Simulation summary

| compound | symmetry | theory | softest optical mode frequency at q = 0 (negative if unstable) [cm⁻¹] |
|---|---|---|---|
| Co3 Ni4 W1 | I4/mmm | MACE-MPA-0 (machine-learned potential) | 113.1 |